HSE06 on r2SCAN geometries gives a Zn atom (neighbours O at 1.91, 1.95 and 1.99 Å; H at 1.71 Å; nearest metal Zn at 2.82 Å; 1.71 Å from the defect) at an O vacancy holding two H (charge 0; as two H on metals; the missing O was bonded to 4 Zn; nearest metals Zn at 1.7 Å, Zn at 2.0 Å, Zn at 2.1 Å, Zn at 2.6 Å and In at 3.1 Å) in amorphous oxide of In and Zn in the atomic ratio 1:5 (remark: such values missed their lab check; a learned potential made the glass) a C_Q(⁶⁷Zn) of 20.0 MHz and an EFG asymmetry parameter η of 0.63. r2SCAN predicts that a Zn atom (bonded to 4 O at 1.95 to 2.05 Å) in a-In–Ga–Zn–O with cation ratio In:Ga:Zn = 2:1:3 (quenched sample no. 5, free of defects) (remark: such values missed their lab check; a learned potential made the glass) has a C_Q(⁶⁷Zn) of 21.7 MHz and an EFG asymmetry parameter η of 0.73. r2SCAN predicts that a Zn atom (bonded to 4 O at 1.94 to 2.04 Å) in a-In–Ga–Zn–O with cation ratio In:Ga:Zn = 5:1:3 (quenched sample no. 6, free of defects) (remark: such values missed their lab check; a learned potential made the glass) has a C_Q(⁶⁷Zn) of 18.5 MHz and an EFG asymmetry parameter η of 0.41. r2SCAN gives a Zn atom (bonded to 4 O; 3.57 Å from the defect) at an O vacancy holding one H (charge -1; as H on metal; the missing O was bonded to 1 In, 1 Ga and 2 Zn; nearest metals In at 1.6 Å, Ga at 1.6 Å, Zn at 2.5 Å, Ga at 2.9 Å and Zn at 2.9 Å) in amorphous In-Ga-Zn oxide (In:Ga:Zn = 1:1:2) (remark: such values missed their lab check; a learned potential made the glass; metals trap two of the electrons, and in HSE06 such forms are almost never as stable as charge +1) a C_Q(⁶⁷Zn) of -17.9 MHz and an EFG asymmetry parameter η of 0.89.